DFT results

Formula, Space group, Case, Theory, Remark, Result
CaLaAuZn, F-43m, "(110)-oriented surface, 7.7 Å film", r2SCAN meta-GGA, -, γ_surf 0.8 J m⁻²
La2YPt4Ga3, C222, -, HLE17, "doubtful: the average over energy may be far from the value at the Fermi level itself, and can even change the other way", DOS within ~0.4 eV of EF 1.205 states/eV per atom